DFT results

| formula | space group | case | theory | remark | calculated largest E_g near the Fermi energy [eV] | calculated energy gap between occupied and unoccupied states [eV] |
|---|---|---|---|---|---|---|
| CdHgSSe | Pm | - | evGW0@r²SCAN | doubtful: the k-mesh, or the interpolation on it, may be too coarse | 0.423 | 0.423 |
| orthorhombic Sr₃Hf₂O₇ | Ccce, no. 68 | sulfur on the oxygen site (site 2 of 3), site fraction 1/14 | HSE06 | - | 5.296 | 5.296 |